DFT results

* SnS2 (P-3m1), 1T polytype, in tension along [0001], other stresses relaxed: r2SCAN+rVV10 minimum Sn–S distance at maximum stress among atoms that are neighbors in the unstrained crystal 2.57 Å, largest separation of initially neighbouring tin and sulfur atoms at the highest stress reached 2.57 Å